Calculated properties

r²SCAN predicts that InCdMg$_2$ (space group I4/mmm) has a ρ of 5.23 g/cm^3, a decomposition energy (negative if stable) of 5 meV per atom, a cohesive energy of 1.84 eV/atom and a density of states at the Fermi level of 0.34 per eV per atom.

Experimentally, BiPO4 (P21/m) has a density of 6.323 g/cm³. r²SCAN predicts that BiPO$_4$ (space group I4$_1$/a) has a ρ of 7.16 g/cm^3 and a cohesive energy of 4.88 eV/atom.

r²SCAN gives InCd$_2$Li$_2$ (space group R$\bar{3}$m) a ρ of 5.99 g/cm^3, a decomposition energy (negative if stable) of 29 meV per atom, a cohesive energy of 1.80 eV/atom and a density of states at the Fermi level of 0.20 per eV per atom.

Experiment gives InAs (F-43m) a density of 5.66 g/cm³ (300 K) and a cohesive energy of 131.5 kcal/mol (atomization energy per formula unit). r²SCAN gives B1 InAs a ρ of 6.86 g/cm^3, a decomposition energy (negative if stable) of 241 meV per atom, a cohesive energy of 2.78 eV/atom and a density of states at the Fermi level of 0.58 per eV per atom.

r²SCAN predicts that GaCuGe$_2$P$_4$ (space group I$\bar{4}$) has a ρ of 4.32 g/cm^3, a decomposition energy (negative if stable) of -13 meV per atom and a cohesive energy of 3.75 eV/atom.

r²SCAN+rVV10 predicts that Hf$_3$Ba$_3$GeS$_{10}$ (space group P$\bar{1}$) has a ρ of 5.24 g/cm^3, a decomposition energy (negative if stable) of 50 meV per atom and a cohesive energy of 5.52 eV/atom.

r²SCAN predicts that YbHgSn (space group P63mc) has a ρ of 10.60 g/cm^3, a decomposition energy (negative if stable) of -41 meV per atom, a cohesive energy of 2.50 eV/atom and a density of states at the Fermi level of 0.23 per eV per atom.

r²SCAN predicts that LuBaLiS$_3$ (space group C2/m) has a ρ of 4.89 g/cm^3, a decomposition energy (negative if stable) of 23 meV per atom and a cohesive energy of 5.00 eV/atom.